Calculated properties

We ran r2SCAN, averaged at 300 K on Sr2BiTaO6 (space group Cmc21, No. 36) and found that its ⟨mh*⟩ is 4.80 mₑ.
When Ga4Se3S (space group R3m, No. 160) is calculated with r2SCAN+rVV10, averaged at 300 K, the ⟨mh*⟩ is 0.41 mₑ.
When Sr2Mg2CuP3 (space group P63/mmc, No. 194) is calculated with r2SCAN, averaged at 300 K, the ⟨mh*⟩ is 0.451 mₑ.
We ran r2SCAN, averaged at 300 K on Zn4P2Se (space group I-4m2, No. 119) and found that its ⟨mh*⟩ is 0.36 mₑ.
When half-Heusler TiIrSb is calculated with r2SCAN, averaged at 300 K, the ⟨mh*⟩ is 0.92 mₑ.
We ran r2SCAN, averaged at 300 K on BaTeO3 (barium tellurite) (space group P21/m, No. 11) and found that its ⟨mh*⟩ is 1.65 mₑ.
When Bi2OS2 (space group P4/nmm, No. 129) is calculated with r2SCAN, averaged at 300 K, the ⟨mh*⟩ is 0.23 mₑ.
We ran r2SCAN, averaged at 300 K on SrMn2N2 (space group P-3m1) and found that its ⟨mh*⟩ is 0.77 mₑ.
We ran r2SCAN+D4, averaged at 300 K on Si2AsH (space group Pnma, No. 62) and found that its ⟨mh*⟩ is 1.22 mₑ.
We ran r2SCAN, averaged at 300 K on Rb2Pb4O7 (space group P-1) and found that its ⟨mh*⟩ is 1.85 mₑ.
We ran r2SCAN, averaged at 300 K on TcAlGe (space group C2/m) and found that its ⟨mh*⟩ is 0.58 mₑ.
When Ga2S3 (gallium(III) sulfide) (space group R-3m, No. 166) is calculated with r2SCAN+D4, averaged at 300 K, the ⟨mh*⟩ is 0.90 mₑ.